DFT results

Q: What does GGA-PBEsol give for the (100) surface of SrLaNiO4 (I4mm) (3.8 Å film) (remark: doubtful)?
A: The spin polarisation near the Fermi level is 6.14 %.

Task: estimate the r²SCAN result for a (110) slab of Cu5Ag (P4/mmm) (slab thickness = 7.5 Å).
Answer: mean distance to the nearest neighbour 2.477 Å, distance between the film's outermost nuclei 6.128 Å and shortest distance between two atoms 2.419 Å

Task: estimate the MACE-MPA-0 (machine-learned potential) result for Al2Pt2LaMg (P-3m1).
Answer: elastic constant C44 26.98 GPa, Poisson's ratio (Hill average) 0.321, longitudinal speed of sound in a polycrystal 3.958 km/s, transverse speed of sound in a polycrystal 2.034 km/s and elastic Debye temperature 249.7 K

Task: estimate the r²SCAN result for a neutral Sn interstitial in MgRu2Sn2 (P4/mbm) (30-atom cell, from the pure elements).
Answer: formation energy 3.78 eV

Task: estimate the GGA-PBEsol result for a neutral tin monovacancy (site 2 of 2) in tin dioxide (Pnma) (48-atom supercell, O-rich conditions).
Answer: formation energy 6.81 eV

Q: What does GGA-PBEsol give for a (100) slab of VCs2F4 (I4/mmm) (slab thickness = 8.5 Å) (remark: not the ground state)?
A: The magnetic moment is 0.43 μB per atom.

Task: estimate the vdW-DF2 result for a film, in (100) orientation, of SnInPd2Sr (with a thickness of about 9 Å, orientation given in the ordered crystal's own axes).
Answer: density of states within about 0.2 eV of the Fermi level 0.623 states/eV per atom

Task: estimate the GGA-PBEsol result for Ta2Se3 (P21/m).
Answer: volume 19.4 Å³ per atom

Task: estimate the HSE result for a neutral H interstitial in CsPd2F5 (C2/c) (32-atom cell, from the pure elements) (remark: doubtful: it includes the strain energy of another functional's geometry).
Answer: formation energy -4.20 eV

Task: estimate the GGA-PBEsol result for Al6Ga12O2N13As3 (Cm) (dopants close together) (remark: doubtful: the cells may differ in a second way, such as a distortion that only some of them made, so their differences needn't come from the stated change).
Answer: interaction energy of the pair (negative for attraction) -0.927 eV

Task: estimate the HSE result for ZnBeSi2As4 (I-4).
Answer: formation energy -0.29 eV per atom

Task: estimate the r2SCAN+rVV10 result for a sheet of VPt3S2Se6.
Answer: electron affinity 5.09 eV

Q: What does BEEF-vdW give for a (100) slab of Sc3SiN (P4/mbm) (slab thickness = 12.1 Å) (remark: doubtful: it includes the strain energy of another functional's geometry)?
A: The surface energy is 1.39 J/m².

Q: What does GGA-PBEsol give for In2Hf4BN (P-3m1)?
A: The lowest optical phonon at the zone centre (negative if imaginary) is 46.92 cm⁻¹.

Q: What does DFT-LDA give for a neutral hydrogen interstitial in ordered In2.5Ga0.5S4 (I-4) (28-atom host supercell)?
A: The density of states within about 0.4 eV of the Fermi level is 0.227 states/eV per atom.

Q: What does GGA-PBEsol give for a neutral native barium interstitial in BaAu2GeSn (P4/nmm) (30-atom host supercell)?
A: The density of states within about 0.4 eV of the Fermi level is 0.391 states/eV per atom.

Q: What does HSE give for Al3Ru (P4_2/mnm)?
A: The density is 4.413 g/cm³, the mean distance to the nearest neighbour is 2.436 Å, the lattice constant a is 6.464 Å, the lattice constant c is 6.556 Å and the mean distance from Ru to its 9 nearest neighbours is 2.534 Å.

Q: What does DD-RSH-CAM give for O substituting for F (site 3 of 5) in HPb2PF10 (P-1) (5% O) (remark: doubtful)?
A: The calculated widest gap near the Fermi level is 6.583 eV.

Q: What does PET-OMat-S (machine-learned potential) give for a tin atom occupying a gallium lattice site in GaNb4C2P (P-6m2) (1 of 4 replaced)?
A: The substitution energy is 0.31 eV.

Task: estimate the r²SCAN result for a carbon atom occupying a boron lattice site in Ir2BaBP (I4mm) (1 of 5 replaced).
Answer: substitution energy 1.87 eV

Q: What does PBEsol+SOC give for Ti2ZnN (P63/mmc)?
A: The density of states within about 0.4 eV of the Fermi level is 0.540 states/eV per atom.

Q: What does HSE give for a tungsten atom occupying a tantalum lattice site (site 4 of 5) in NbTa5C3 (P3m1) (1 of 20 replaced)?
A: The substitution energy is 1.08 eV.

Task: estimate the GGA-PBEsol result for B substituting for C in a sheet of LiCN4H2O (1 in 4) (remark: doubtful).
Answer: electron affinity 4.68 eV

Q: What does r²SCAN give for a cadmium atom occupying a gallium lattice site in Ga2ZnMgSr (I-4m2) (1 of 10 replaced)?
A: The density of states within about 0.4 eV of the Fermi level is 0.414 states/eV per atom.